Calculated properties

zircon-type lutetium orthoarsenate, at 6 GPa / HSEsol / calculated electronic band gap 6.1 eV